DFT results

orthorhombic Cu3Pt2Y [Imm2] by r²SCAN => 44 component of the elastic stiffness tensor in Voigt notation 50.7 GPa, 55 component of the elastic stiffness tensor in Voigt notation 72.5 GPa, 66 component of the elastic stiffness tensor in Voigt notation 50.6 GPa
triclinic AlFeO8W2 [P-1] by r2SCAN+U => 45 component of the elastic stiffness tensor in Voigt notation 10.6 GPa, 46 component of the elastic stiffness tensor in Voigt notation -12.3 GPa, 56 component of the elastic stiffness tensor in Voigt notation -6.9 GPa
triclinic B2S5Sr2 [P1] by r2SCAN+rVV10 => 44 component of the elastic stiffness tensor in Voigt notation 12.3 GPa, 55 component of the elastic stiffness tensor in Voigt notation 17.7 GPa, 66 component of the elastic stiffness tensor in Voigt notation 14.7 GPa, 14 component of the elastic stiffness tensor in Voigt notation 0.5 GPa, 15 component of the elastic stiffness tensor in Voigt notation -8.8 GPa, 16 component of the elastic stiffness tensor in Voigt notation -6.4 GPa
rhombohedral BaF4Sr [R-3m] by r²SCAN => 11 component of the elastic stiffness tensor in Voigt notation 102 GPa, 12 component of the elastic stiffness tensor in Voigt notation 48.7 GPa, 13 component of the elastic stiffness tensor in Voigt notation 48.2 GPa, 33 component of the elastic stiffness tensor in Voigt notation 107 GPa, 44 component of the elastic stiffness tensor in Voigt notation 30.6 GPa, 14 component of the elastic stiffness tensor in Voigt notation 0.9 GPa
orthorhombic CaGa2MgPd [Imm2] by r²SCAN => 44 component of the elastic stiffness tensor in Voigt notation 29.3 GPa, 55 component of the elastic stiffness tensor in Voigt notation 24.7 GPa, 66 component of the elastic stiffness tensor in Voigt notation 28.1 GPa
Mn5Co6Al [Cmmm] by r²SCAN => 11 component of the elastic stiffness tensor in Voigt notation 397 GPa, 12 component of the elastic stiffness tensor in Voigt notation 65.5 GPa, 13 component of the elastic stiffness tensor in Voigt notation 149 GPa, 22 component of the elastic stiffness tensor in Voigt notation 398 GPa, 23 component of the elastic stiffness tensor in Voigt notation 145 GPa, 33 component of the elastic stiffness tensor in Voigt notation 320 GPa
monoclinic BiF8Sb [P21/m] by r2SCAN+rVV10 => 11 component of the elastic stiffness tensor in Voigt notation 46.0 GPa, 12 component of the elastic stiffness tensor in Voigt notation 24.5 GPa, 13 component of the elastic stiffness tensor in Voigt notation 29.9 GPa, 22 component of the elastic stiffness tensor in Voigt notation 57.6 GPa, 23 component of the elastic stiffness tensor in Voigt notation 31.3 GPa, 33 component of the elastic stiffness tensor in Voigt notation 74.1 GPa
triclinic HfNa2O7Si2 [P-1] by r²SCAN => 44 component of the elastic stiffness tensor in Voigt notation 46.6 GPa, 55 component of the elastic stiffness tensor in Voigt notation 45.4 GPa, 66 component of the elastic stiffness tensor in Voigt notation 61.2 GPa, 14 component of the elastic stiffness tensor in Voigt notation -27.5 GPa, 15 component of the elastic stiffness tensor in Voigt notation 13.2 GPa, 16 component of the elastic stiffness tensor in Voigt notation 11.0 GPa
Ba2MgAl2As4 [C2/m] by r2SCAN+rVV10 => 46 component of the elastic stiffness tensor in Voigt notation 9.3 GPa
Sn4BiSb [Pmmm] by r2SCAN+rVV10 => 11 component of the elastic stiffness tensor in Voigt notation 147 GPa, 12 component of the elastic stiffness tensor in Voigt notation 11.1 GPa, 13 component of the elastic stiffness tensor in Voigt notation 8.8 GPa, 22 component of the elastic stiffness tensor in Voigt notation 95.7 GPa, 23 component of the elastic stiffness tensor in Voigt notation 65.7 GPa, 33 component of the elastic stiffness tensor in Voigt notation 89.0 GPa
BeP2 [P41212] by r²SCAN => 11 component of the elastic stiffness tensor in Voigt notation 162 GPa, 12 component of the elastic stiffness tensor in Voigt notation 62.5 GPa, 13 component of the elastic stiffness tensor in Voigt notation 46.2 GPa, 33 component of the elastic stiffness tensor in Voigt notation 155 GPa, 44 component of the elastic stiffness tensor in Voigt notation 68.6 GPa, 66 component of the elastic stiffness tensor in Voigt notation 91.0 GPa
tetragonal InPt9Zn2 [P4/mmm] by r²SCAN => 11 component of the elastic stiffness tensor in Voigt notation 294 GPa, 12 component of the elastic stiffness tensor in Voigt notation 201 GPa, 13 component of the elastic stiffness tensor in Voigt notation 197 GPa, 33 component of the elastic stiffness tensor in Voigt notation 290 GPa, 44 component of the elastic stiffness tensor in Voigt notation 93.5 GPa, 66 component of the elastic stiffness tensor in Voigt notation 98.9 GPa
Ca2MgBi2 [Cmc21] by r2SCAN+rVV10 => 11 component of the elastic stiffness tensor in Voigt notation 87.2 GPa, 12 component of the elastic stiffness tensor in Voigt notation 29.7 GPa, 13 component of the elastic stiffness tensor in Voigt notation 24.5 GPa, 22 component of the elastic stiffness tensor in Voigt notation 65.3 GPa, 23 component of the elastic stiffness tensor in Voigt notation 20.5 GPa, 33 component of the elastic stiffness tensor in Voigt notation 30.3 GPa
monoclinic PtSr2Zn [P21/m] by r²SCAN => 11 component of the elastic stiffness tensor in Voigt notation 55.1 GPa, 12 component of the elastic stiffness tensor in Voigt notation 27.9 GPa, 13 component of the elastic stiffness tensor in Voigt notation 22.2 GPa, 22 component of the elastic stiffness tensor in Voigt notation 71.2 GPa, 23 component of the elastic stiffness tensor in Voigt notation 27.1 GPa, 33 component of the elastic stiffness tensor in Voigt notation 61.5 GPa
monoclinic O5PRe [C2/c] by r²SCAN => 46 component of the elastic stiffness tensor in Voigt notation 3.8 GPa
monoclinic AlScZn4 [C2/m] by r²SCAN => 44 component of the elastic stiffness tensor in Voigt notation 12.0 GPa, 55 component of the elastic stiffness tensor in Voigt notation 33.9 GPa, 66 component of the elastic stiffness tensor in Voigt notation 63.4 GPa, 15 component of the elastic stiffness tensor in Voigt notation 24.8 GPa, 25 component of the elastic stiffness tensor in Voigt notation 2.9 GPa, 35 component of the elastic stiffness tensor in Voigt notation -11.9 GPa
orthorhombic BiCaRh [Pnma] by r²SCAN => 44 component of the elastic stiffness tensor in Voigt notation 34.0 GPa, 55 component of the elastic stiffness tensor in Voigt notation 20.3 GPa, 66 component of the elastic stiffness tensor in Voigt notation 22.7 GPa
HoHO [F-43m] by r²SCAN => 11 component of the elastic stiffness tensor in Voigt notation 264 GPa, 12 component of the elastic stiffness tensor in Voigt notation 81.7 GPa, 44 component of the elastic stiffness tensor in Voigt notation 80.7 GPa
orthorhombic CuPdRhTi [Pmmm] by r²SCAN => 44 component of the elastic stiffness tensor in Voigt notation 117 GPa, 55 component of the elastic stiffness tensor in Voigt notation 112 GPa, 66 component of the elastic stiffness tensor in Voigt notation 125 GPa
monoclinic S4Sc8Se3 [C2/m] by r²SCAN => 44 component of the elastic stiffness tensor in Voigt notation 31.6 GPa, 55 component of the elastic stiffness tensor in Voigt notation 31.4 GPa, 66 component of the elastic stiffness tensor in Voigt notation 31.4 GPa, 15 component of the elastic stiffness tensor in Voigt notation -1.9 GPa, 25 component of the elastic stiffness tensor in Voigt notation -0.3 GPa, 35 component of the elastic stiffness tensor in Voigt notation -2.4 GPa
monoclinic HfPd4Ti [C2/m] by r²SCAN => 44 component of the elastic stiffness tensor in Voigt notation 63.4 GPa, 55 component of the elastic stiffness tensor in Voigt notation 14.3 GPa, 66 component of the elastic stiffness tensor in Voigt notation 67.8 GPa, 15 component of the elastic stiffness tensor in Voigt notation 0.4 GPa, 25 component of the elastic stiffness tensor in Voigt notation -11.3 GPa, 35 component of the elastic stiffness tensor in Voigt notation -14.0 GPa
monoclinic Ba3Bi4Pd2 [C2/m] by r2SCAN+rVV10 => 44 component of the elastic stiffness tensor in Voigt notation 18.6 GPa, 55 component of the elastic stiffness tensor in Voigt notation 25.7 GPa, 66 component of the elastic stiffness tensor in Voigt notation 12.1 GPa, 15 component of the elastic stiffness tensor in Voigt notation -11.4 GPa, 25 component of the elastic stiffness tensor in Voigt notation -11.0 GPa, 35 component of the elastic stiffness tensor in Voigt notation -6.7 GPa
tetragonal Al6IrLa [P4/mmm] by r²SCAN => 11 component of the elastic stiffness tensor in Voigt notation 178 GPa, 12 component of the elastic stiffness tensor in Voigt notation 52.3 GPa, 13 component of the elastic stiffness tensor in Voigt notation 62.3 GPa, 33 component of the elastic stiffness tensor in Voigt notation 162 GPa, 44 component of the elastic stiffness tensor in Voigt notation 59.3 GPa, 66 component of the elastic stiffness tensor in Voigt notation 52.0 GPa
VNi2Pd6 [C2/m] by r²SCAN => 46 component of the elastic stiffness tensor in Voigt notation -1.7 GPa